* SrZrPdTe3 (space group P21/m): PBEsol volume 27 Å³/atom
* (100) SmTiGe surface (space group I4/mmm), slab thickness = 4.0 Å: r2SCAN (remark: doubtful: the cell isn't fully relaxed) net magnetization 2.4 μ_B/atom
* BiSO3F (space group P21/m), (010) surface, 14.2 Å film: HSE06 (remark: doubtful: it includes the strain energy of another functional's geometry) γ_surf 0.2 J/m2
* (010) YScN2 surface (space group C2/m), slab thickness = 5.0 Å: HSE03 electron affinity 2.6 eV
* CrIr5 (space group Amm2), neutral Cr-on-Ir antisite defect (site 1 of 5), 36-atom supercell: r2SCAN density of states within about 0.4 eV of the Fermi energy 0.859 states/eV per atom
* K3NaCu2As2 (space group Pm), neutral As self-interstitial, 32-atom supercell: r2SCAN maximum host-atom displacement Δr_max 1.864 Å
* GaAl5N3As3 (space group P1), neutral Al vacancy (next to 5 As), 24-atom cell, μi = μi(pure element): HSE06 (remark: doubtful: it includes the strain energy of another functional's geometry) formation energy 0.5 eV
* ScTi3Ni8 (space group R3m): PBEsol E_f -0.4 eV atom⁻¹
* Pd8Ge (space group I4/mmm), neutral Pd vacancy (next to 2 Ge and 10 Pd), palladium-rich, 27 atoms/cell: r2SCAN formation energy 0.8 eV
* Sr3Ni4Sb4 (space group I-42m), La substituting for Sr, 1 in 9: optB88-vdW (remark: doubtful: it includes the strain energy of another functional's geometry) substitutional energy 0.1 eV
* Cd6SSe4Te (space group C2): Stillinger-Weber (force field) Hill-averaged shear modulus GH 30.08 GPa, Young's modulus (Voigt–Reuss–Hill average) 75.82 GPa, ν_VRH 0.260, polycrystalline longitudinal elastic wave velocity vl 4.052 km s⁻¹, polycrystalline shear wave velocity 2.307 km s⁻¹, Debye temperature from elastic constants 251.0 K
* MgMn2Cl6 (space group C2/m), 2D slab, 2-layer-thick film: r2SCAN+rVV10 (remark: not the ground state) avg. NN distance rNN 2.515 Å, separation of the outermost nuclei along the surface normal 8.634 Å, average layer spacing d_avg 5.844 Å
* PtZn3 (space group Pm-3m): PBEsol density of states within about 0.4 eV of the Fermi energy 0.293 states/eV per atom
* (001) rubidium pentafluoroantimonate surface (space group Cmcm), slab thickness = 10.2 Å: HISS+SOC ionization potential 7.5 eV
* Pd3In2As (space group Cmc21): r2SCAN density of states within about 0.4 eV of the Fermi energy 0.414 states/eV per atom
* AlGaGe2Se2 (space group P2/m): PBEsol+D3(BJ) electron effective mass 0.10 m0
* SnPt3Te8 (space group P-3m1): SG4 volume 25 Å³/atom
* (010) Sr2HfTe4 surface (space group Pbam), slab thickness = 13.1 Å: N12-SX computed smallest valence-to-conduction band gap at the same k-point 1.452 eV
* α-PbO2 (space group Pbcn): PBEsol+SOC computed gap between the highest occupied and lowest unoccupied levels 0.000 eV
* (10-10) K2HF surface (space group R-3m), slab thickness = 6.7 Å: HSE06 electron affinity 1.3 eV
* ZrTi3Co2Ni2Ge4 (space group Pm): HSE06 volume 14 Å³/atom
* CdSnO3 (space group Pnma), (001) surface, 11.0 Å film: r2SCAN+rVV10 electron affinity 5.6 eV
* Cu2HgBr3I (space group P1), Te substituting for I, 1 in 5: HSE06 (remark: doubtful) computed largest energy gap near the Fermi level 0.931 eV
* (10-10) Rb2NaRhCl6 surface (space group P-3m1), slab thickness = 12.0 Å: SG4 γ_surf 0.1 J/m2